Calculated properties

According to r2SCAN+rVV10, UCdK2S4 (space group P2/m) has an effective mass of holes in the b direction of 0.72 m0 and a hole effective mass at 5° from [101] of 37 m0.
According to DFT (r2SCAN), Pt5Pd2Mg (space group I4/mmm) has an elastic shear modulus of 77.8 GPa, a Young's modulus of elasticity of 208 GPa, a negative ratio of transverse to axial strain of 0.34, a crystal density of 16.7 g cm⁻³, an inverse volume compressibility of 216 GPa and a universal anisotropy index (5G_V/GR + KV/KR − 6) of 0.49.
At the r2SCAN+rVV10 level, C19H12ClF3O3 (space group P-1) shows an electric field gradient Vzz at Cl of 35.2 ×10²¹ V/m², an asymmetry parameter of the electric field gradient at Cl of 0.07, a Cl NQCC (absolute value) of 69.6 MHz and a highest Cl NQR frequency of 34.8 MHz.
At the r2SCAN+U level, CrRaP2O7 (space group P-1) shows an average volume of radium atoms by Bader partitioning of 27.3 Å3, an average volume of chromium atoms by Bader partitioning of 11.9 Å3, an average volume of phosphorus atoms by Bader partitioning of 2.8 Å3 and an average volume of oxygen atoms by Bader partitioning of 15.3 Å3.
According to DFT (r2SCAN), ZnPd5Sb (space group P4/mmm) has a minimum Pd–Sb interatomic distance of 2.64 Å, a first-neighbor distance r(Pd–Pd) of 2.74 Å and a minimum Pd–Zn interatomic distance of 2.74 Å.
At the DFT (r2SCAN) level, InMg3Ba2 (space group R-3m) shows a (ρλ)_max (worst transport axis) of 21.5 ×10⁻¹⁶ Ω m².
According to r2SCAN+rVV10, C6H8Cu2Mo3N6O10 (space group P-1) has an elastic stiffness constant C24 of 0.0 GPa, an elastic stiffness constant C25 of 0.3 GPa, an elastic stiffness constant C26 of 9.3 GPa, an elastic stiffness constant C34 of -0.3 GPa, an elastic stiffness constant C35 of -6.7 GPa and an elastic stiffness constant C36 of 12.1 GPa.
According to DFT (r2SCAN), FeCo2 (space group P4/mmm) has an elastic shear modulus of 115 GPa, a Young's modulus of elasticity of 289 GPa, a negative ratio of transverse to axial strain of 0.26, a crystal density of 8.54 g cm⁻³, an inverse volume compressibility of 200 GPa and a universal anisotropy index (5G_V/GR + KV/KR − 6) of 0.62.
At the DFT (r2SCAN) level, Pt3PdBa4 (space group Pmm2) shows an electric field gradient Vzz at Pd of 8.14 ×10²¹ V/m², an asymmetry parameter of the electric field gradient at Pd of 0.45, a Pd NQCC (absolute value) of 130 MHz and a highest Pd NQR frequency of 37.6 MHz.
According to DFT (r2SCAN), AlV3Nb2 (space group P63/mmc) has a Nb 4d partial density of states at the Fermi level per eV per Nb atom of 0.86, a V 3d partial density of states at the Fermi level per eV per V atom of 1.18 and an Al 3p partial density of states at the Fermi level per eV per Al atom of 0.22.
According to DFT (r2SCAN), SnRh3Ba3 (space group Cmcm) has an occupation n_5p per Ba atom of 6.0, an EF-referenced center of mass of the occupied Ba 5p partial DOS of -13.68 eV, an occupation n_4d per Rh atom of 8.7, an EF-referenced center of mass of the occupied Rh 4d partial DOS of -1.82 eV, an occupation n_5s per Sn atom of 1.6 and an EF-referenced center of mass of the occupied Sn 5s partial DOS of -7.63 eV.
According to r2SCAN+rVV10 shifted to the HSE06 gap, InSeBr (space group C2/m) has a computed E_onset − Eg of 0.13 eV, an optical absorption edge at 10 μm⁻¹ (direct transitions only) of 3.52 eV, an absorption coefficient at 589 nm from direct transitions of 0.00 per μm and an ideal solar conversion efficiency of a 0.5 micron thick PV cell without phonon-assisted absorption of 13.4 %.